AlI$_{3}$ on Al-terminated D0₂₃-ZrAl$_{3}$(110) | detailed balance with unit sticking on RPBE//rev-vdW-DF2 (remark: the same calculation in rev-vdW-DF2 missed its lab check on binding energies; some starts fell apart, so it may be short-lived) | common logarithm of the desorption rate coefficient k$_{des}$ in s⁻¹ at 200 °C: 1.8 | common logarithm of the desorption rate coefficient k$_{des}$ in s⁻¹ at 300 °C: 4.4 | common logarithm of the desorption rate coefficient k$_{des}$ in s⁻¹ at 400 °C: 6.2
CH3NCH2 adsorbed on Al-terminated Ni2Al3(10-11) | detailed balance with unit sticking on r2SCAN+rVV10//rev-vdW-DF2 (remark: the same calculation in rev-vdW-DF2 missed its lab check on binding energies) | common logarithm of the desorption rate coefficient k$_{des}$ in s⁻¹ at 200 °C: -9.8 | common logarithm of the desorption rate coefficient k$_{des}$ in s⁻¹ at 300 °C: -5.0 | common logarithm of the desorption rate coefficient k$_{des}$ in s⁻¹ at 400 °C: -1.6
surface-bound AlCl3 on aluminum-terminated NiAl(100) | detailed balance with unit sticking on rev-vdW-DF2 (remark: this method missed its lab check on binding energies) | common logarithm of the desorption rate coefficient k$_{des}$ in s⁻¹ at 200 °C: -12.0 | common logarithm of the desorption rate coefficient k$_{des}$ in s⁻¹ at 300 °C: -7.1 | common logarithm of the desorption rate coefficient k$_{des}$ in s⁻¹ at 400 °C: -3.7